Aluminum incorporated on the molybdenum sublattice in orthorhombic MoP2 (molybdenum phosphide) [Cmc2_1] (1 of 12 replaced) was studied in GGA-PBEsol, where its electronic DOS in a window of about ±0.4 eV centered on the Fermi energy equals 0.225 states/eV per atom.

Ta3Nb3In2 [I4mm] was studied in r²SCAN, where its polycrystalline transverse sound velocity equals 2.467 km/s and its Debye temperature from elastic constants equals 308.9 K.

Within r²SCAN, NaMg2InSe4 [Ama2] is found to have a strong-absorption onset (α = 10 μm⁻¹) of 3.158 eV, an optical reflectance for 589 nm light of 17.15 %, a n at 589 nm of 2.408, an imaginary refractive index (589 nm) of 0.102, a n at 193 nm of 2.234 and an imaginary refractive index (193 nm) of 1.619.

Within BLYP, a (1 0 1)-oriented tetragonal intermetallic SrCa2Ga2 surface [P4/mbm] (7.7 Å thick film) (remark: doubtful: it includes the strain energy of another functional's geometry) is found to have an E_surf of 0.54 J/m2.

Within BLYP, niobium incorporated on the tungsten sublattice in D019 Co3W (1 of 6 replaced) (remark: doubtful: it includes the strain energy of another functional's geometry) is found to have a substitution energy E_sub of -0.33 eV.

triclinic Ga3Al5N4P4 [P1] was studied in r²SCAN0 (remark: doubtful: it includes the strain energy of another functional's geometry), where its energy of mixing ΔE_mix (reference states: Ga2NP and Al2NP, both in space group Cm) equals 39.34 meV atom⁻¹.

The (100) surface of MgMnSi [P4/nmm] (3.8 Å film) was studied in PBEsol+SOC, where its E_surf equals 1.70 J/m2.

The neutral carbon vacancy (next to 2 Si and 2 Ti) in orthorhombic TiSi4C5 [Imm2] (50-atom supercell) was studied in r²SCAN, where its theoretical largest energy gap near the Fermi level equals 0.679 eV and its theoretical electronic gap between occupied and empty levels equals 0.679 eV.

Within HSE, Sn substituting for P in Ga3AlP4 [I-42m] (1 in 16) (remark: doubtful: it includes the strain energy of another functional's geometry) is found to have a substitution energy E_sub of 2.69 eV.

Manganese incorporated on the iron sublattice (site 1 of 2) in trigonal Sr2LaFe3O9 (strontium lanthanum iron oxide) [P-3m1] (1 of 9 replaced) was studied in HISS, where its net μ_spin per cell equals 38 μ_B and its largest on-site spin moment equals 3.909 μ_B.

Within GGA-PBEsol, a neutral zinc interstitial in tetragonal intermetallic SrZn3Ga [I4mm] (25-atom supercell) is found to have an electronic DOS in a window of about ±0.4 eV centered on the Fermi energy of 0.388 states/eV per atom.

Bismuth incorporated on the iron sublattice in CsCl-type FeCo (1 of 16 replaced) was studied in r²SCAN+rVV10, where its electronic DOS in a window of about ±0.4 eV centered on the Fermi energy equals 0.451 states/eV per atom, its spin polarisation in the vicinity of the Fermi level equals -41.24 %, its net μ_spin per cell equals 74.06 μ_B and its largest on-site spin moment equals 3.130 μ_B.

a (10-11)-oriented trigonal intermetallic PtAg surface [P-3m1] (9.3 Å thick film) was studied in GGA-PBEsol, where its vacuum work function equals 4.78 eV.

Within BEEF-vdW, a neutral arsenic-on-phosphorus antisite in orthorhombic Nb3As2P [Imm2] (36-atom cell, μi = μi(pure element)) (remark: doubtful: it includes the strain energy of another functional's geometry) is found to have a defect formation energy of 0.78 eV.

O substituting for N (next to 4 Sc and 2 Y) in Y2Sc3InN6 [P2/m] (1 in 12) was studied in r²SCAN, where its cell length a equals 5.716 Å, its unit-cell edge length b equals 3.310 Å, its c-axis length equals 8.036 Å, its mean dopant–neighbour distance over the 6 closest atoms equals 2.380 Å and its relative change in mean atomic volume equals -0.355 %.

tetragonal HfTiN2 (hafnium titanium nitride) [I4_1/amd] was studied in PET-OMat-S (machine-learned potential), where its cell volume per atom equals 10.8 A^3/atom.